First-principles data

[r2SCAN+rVV10 on rev-vdW-DF2 geometries] pristine (111) facet of Au, ordered monolayer of the carboxylic acid C12H22O2 (R-COOH → RCOO* + ½ H2, R = undec-10-enyl) (remark: not checked against measurements; without the herringbone reconstruction; a small difference, which magnifies errors): incremental reaction energy per added molecule (3.92 → 4.58 nm⁻², negative if exothermic) = -0.7 eV, incremental reaction energy per added molecule (4.58 → 5.49 nm⁻², negative if exothermic) = -1.5 eV
[r2SCAN+rVV10 on rev-vdW-DF2 geometries] clean (001) surface of monoclinic ZrO2, ordered monolayer of the alcohol C18H38O (R-OH → RO* + H*, R = octadecyl, H* on a surface anion) (remark: not checked against measurements; the surface may rebuild to a lower form; a small difference, which magnifies errors): incremental reaction energy per added molecule (2.48 → 3.73 nm⁻², negative if exothermic) = -3.6 eV
[optB88-vdW on rev-vdW-DF2 geometries] pristine (110) facet of Nb, ordered monolayer of the thiol C6H6S (R-SH → RS* + ½ H2, R = phenyl) (remark: not checked against measurements; a small difference, which magnifies errors): incremental reaction energy per added molecule (4.34 → 5.21 nm⁻², negative if exothermic) = -1.9 eV
[BEEF-vdW on rev-vdW-DF2 geometries] bare Ti(0001), ordered monolayer of the carboxylic acid C11H5F17O2 (R-COOH → RCOO* + ½ H2, R = 1H,1H,2H,2H-perfluorodecyl) (remark: not checked against measurements; r2SCAN+rVV10's magnetism here may be an artefact; a small difference, which magnifies errors; at one density or more, a carboxylate has bent over, and binds through its carbon too; at one density or more, without spin, though the layer may be magnetic): incremental reaction energy per added molecule (2.25 → 2.69 nm⁻², negative if exothermic) = -5.3 eV, incremental reaction energy per added molecule (2.69 → 3.37 nm⁻², negative if exothermic) = -5.4 eV
[optB88-vdW on rev-vdW-DF2 geometries] pristine NiAl(110), ordered monolayer of the thiol C8H18S (R-SH → RS* + ½ H2, R = octyl) (remark: not checked against measurements; a small difference, which magnifies errors): incremental reaction energy per added molecule (3.46 → 4.33 nm⁻², negative if exothermic) = -1.9 eV
[rev-vdW-DF2] pristine GaN(10-10), ordered monolayer of the phosphonic acid C7H9O3P (R-PO(OH)2 → RPO3H* + H*, R = benzyl, H* on a surface anion) (remark: not checked against measurements; a small difference, which magnifies errors; at one density or more, protons moved, so the layer isn't quite the equation's product): incremental reaction energy per added molecule (2.43 → 3.04 nm⁻², negative if exothermic) = -4.9 eV, incremental reaction energy per added molecule (3.04 → 4.06 nm⁻², negative if exothermic) = -1.7 eV
[rev-vdW-DF2] pristine (111) facet of Rh, ordered monolayer of the carboxylic acid C13H10O2 (R-COOH → RCOO* + ½ H2, R = biphenyl-4-yl) (remark: not checked against measurements; a small difference, which magnifies errors): incremental reaction energy per added molecule (3.22 → 4.02 nm⁻², negative if exothermic) = -2.1 eV, incremental reaction energy per added molecule (4.02 → 4.60 nm⁻², negative if exothermic) = -1.6 eV
[rev-vdW-DF2] bare (001) face of tetragonal W2N adopting the β-Mo2N structure, ordered monolayer of the thiol C8H18S (R-SH → RS* + ½ H2, R = octyl) (remark: not checked against measurements; the uncoated surface has a lower, rebuilt form; a small difference, which magnifies errors): incremental reaction energy per added molecule (3.64 → 5.46 nm⁻², negative if exothermic) = -2.9 eV